DFT results

With HSE12s, we obtain for a (010)-oriented double perovskite ScSr2SbO6 surface [P2_1/c] (t_film = 11.4 Å) a computed direct band gap of 4.153 eV. With HISS, we obtain for AuNi3La2As4 [P-4m2] a DOS within ~0.4 eV of E_F of 0.286 states/eV per atom. With GFN1-xTB (tight binding), we obtain for W3TaSSe7 [P3m1] a DOS within ~0.4 eV of E_F of 0.338 states/eV per atom. With r2SCAN meta-GGA, we obtain for Cd3Zn5O8 [Pm] a crystal density of 6.108 g/cm³, a mean nearest-neighbour (NN) spacing of 2.001 angstrom, a lattice parameter a of 5.798 angstrom, a b-axis lattice constant of 3.333 angstrom, a cell length c of 11.31 angstrom and a cell angle beta (conventional cell) of 99.96 degrees. Calculations on InSc2N3 [Cmcm] with DFT (PBEsol) yield a volume per atom of 11.6 Å³/atom. With HSE06 hybrid DFT, we obtain for a (100)-oriented AlZn2Ti5 surface [I4/mmm] (t_film = 4.0 Å) an electron work function of 3.72 eV. Calculations on a molybdenum-for-hafnium substitution (3-fold site) in ordered Hf2Se0.5S0.5 [P-6m2] (1 in every 16 substituted) with r2SCAN+SOC yield a DOS within ~0.4 eV of E_F of 0.540 states/eV per atom. With MACE-MPA-0 (machine-learned potential), we obtain for HfSr2Te4 [Pbam] a volume per atom of 35.5 Å³/atom.